Computed values

BiSbIn2O6 (R3) | HSE (remark: doubtful) | mixing enthalpy with respect to R3c BiInO3 and R3c SbInO3: 12.18 meV per atom